## m-HfO2, osmium dopant on a hafnium site (Os_Hf), net spin 1 μB at charge +3 and 2 μB at charge +2
HISS results
remark: such values missed their lab check
structural relaxation energy of the q = +3 state from the atomic positions of the q = +2 state: 0.91 eV
Huang–Rhys factor on the q = +3 potential energy surface, starting from the q = +2 structure: 22
1D effective phonon energy ħΩ, charge +3, +3/+2 CCD: 34 meV
structural relaxation energy of the q = +2 state from the atomic positions of the q = +3 state: 0.99 eV
Huang–Rhys factor on the q = +2 potential energy surface, starting from the q = +3 structure: 24
1D effective phonon energy ħΩ, charge +2, +3/+2 CCD: 34 meV